| Formula | Symmetry | Theory | Theoretical smallest direct gap [eV] |
|---|---|---|---|
| KLi2BiS4 | I-42m | DD-RSH-CAM | 2.719 |
| ZnGeS2 | No. 160 | DFT-HSE06 | 2.111 |